[HSE06] Cl4 Cs2 Mg1 in No. 139: ΔH_f = -2.08 eV per atom
[r2SCAN] Re3 S4 Ta1 Te4 in No. 160, P atom occupying a Te lattice site (next to 3 Re), on 1 of 16 sublattice sites: mean density of states in a window of roughly ±0.4 eV centred on E_F = 0.382 states/eV per atom
[MS0] Hf3ZrC3N in Cm, neutral N vacancy (next to 3 Hf and 3 Zr), 48-atom cell: mean density of states in a window of roughly ±0.4 eV centred on E_F = 0.155 states/eV per atom
[LDA] Y5Cu4Ga in P4/mmm, Ge substituting for Ga, 1 in 4: mean density of states in a window of roughly ±0.4 eV centred on E_F = 0.781 states/eV per atom
[HSE06] CmCl3(0001) slab in No. 176, 10.3 Å slab: ionization energy = 7.63 eV
[PBEsol] Cl2 Hg1 Sb2 Se2 in No. 12: electron effective mass m* = 0.15 mₑ
[HSE06] SnSi3C2Ge2 in P3m1, neutral C vacancy (site 1 of 4), 48-atom cell: mean density of states in a window of roughly ±0.4 eV centred on E_F = 0.147 states/eV per atom
[PET-OMAD-S (machine-learned potential)] Ge2 Pt2 Zn1(10-10) slab in No. 164, 11.2 Å slab: γ_surf = 1.27 J m-2
[r²SCAN+D3(BJ)-ATM] C5 Hf6 O1(010) slab in No. 12, 14.6 Å slab: vacuum work function = 3.66 eV
[PBEsol] Sb2 Zn1 in No. 96, Cd atom occupying a Zn lattice site, on 1 of 8 sublattice sites: calculated maximum bandgap in the neighbourhood of the Fermi energy = 0.599 eV, calculated HOMO-LUMO gap = 0.599 eV
[PET-MAD-S 1.6 (machine-learned potential)] As1 Ga2 In5 Sb6 in No. 8, Ge atom occupying a Ga lattice site (next to 1 As and 3 Sb), on 1 of 6 sublattice sites: substitution energy E_sub = 0.83 eV
[r2SCAN] Nb5Fe in Cmmm, (100) surface, 4.5 Å film: magnetic moment per atom = 0.03 Bohr magnetons per atom